When Mn3Pt4Ga [I4/mmm] is calculated with DFT (r2SCAN), the bulk modulus K is 185 GPa.

When monoclinic Hf2MnTl2Se6 [C2/m] is calculated with r²SCAN+rVV10 shifted to the HSE06 gap, the calculated energy difference ΔE (absorption onset minus band gap) is 0.33 eV, the direct absorption edge (α = 10 μm⁻¹) is 2.21 eV, the α_direct at λ = 589 nm is 6.8 per μm and the limiting efficiency of a 0.5-micrometre-thick solar cell based on the direct absorption spectrum is 21.5 %.

When rhombohedral Pu3Li4SbS8 [R-3m] is calculated with DFT (r2SCAN), the electron effective mass in the ab plane is 5.9 m_e and the electron mass parallel to the c-axis is 25 m_e.

We ran r²SCAN+rVV10 on tetragonal Bi2SnAu4Sb [I4/mmm] and found that its formation enthalpy is 0.0 eV/atom.